Calculated properties

Compound, Space group, Case, Functional, Remark, On-site force constant of Co (softest direction) [eV/Å²], On-site force constant of Co (intermediate direction) [eV/Å²], On-site force constant of Co (stiffest direction) [eV/Å²]
c-BP, -, "cobalt atom occupying a boron lattice site, charge +1, 1 unpaired electron", GGA-PBEsol, "rough, as its spin state depends on the k-points", 18.4, 18.4, 23.7
4H-SiC, P63mc, "cobalt atom occupying a carbon lattice site, 4H polytype, quasi-cubic (k) C site, charge +1, Co relaxed off the site, like an interstitial beside a vacancy", r²SCAN, -, 11.0, 22.9, 23.4
diamond cubic Si, Fd-3m, "cobalt at a substitutional site, neutral, 1 unpaired electron", r²SCAN, "rough, as its electronic state depends on the k-points", 12.0, 12.0, 15.0